First-principles data

GdPdGa2 [Cmcm] by r2SCAN -> ΔEf -0.82 eV/atom
Ba2SiTe4 [P21/m] by r2SCAN -> ΔEf -1.25 eV/atom
ScTi2NbZn2 [P4/mmm] by PBE -> ΔEf -0.18 eV/atom
CuFeO2 [Pna21] by r2SCAN -> ΔEf -1.15 eV/atom; vs measured: CuFeO2 (R-3m): formation enthalpy = -127.3 kcal/mol, or -1.38 eV/atom (single crystal, 298 K)